Calculated properties

S$_{2}$SeZr (P2$_{1}$/m) / r2SCAN+SOC / magnitude of the valence-band spin splitting: 0.00 meV / valence-band spin-splitting constant: 0.00 eV Å / conduction-band spin splitting: 0.00 meV / spin-splitting parameter α of the conduction band: 0.00 eV Å
PSeBr (P21/c) / r2SCAN+SOC / magnitude of the valence-band spin splitting: 0.00 meV / valence-band spin-splitting constant: 0.00 eV Å / conduction-band spin splitting: 0.00 meV / spin-splitting parameter α of the conduction band: 0.00 eV Å
Bi$_{3}$O$_{2}$Se$_{3}$ (I4/mmm) / r2SCAN+SOC / magnitude of the valence-band spin splitting: 0.00 meV / valence-band spin-splitting constant: 0.00 eV Å / conduction-band spin splitting: 0.00 meV / spin-splitting parameter α of the conduction band: 0.00 eV Å
α-Ca(BH4)2 (Fddd) / r2SCAN+SOC / magnitude of the valence-band spin splitting: 0.00 meV / valence-band spin-splitting constant: 0.00 eV Å / conduction-band spin splitting: 0.00 meV / spin-splitting parameter α of the conduction band: 0.00 eV Å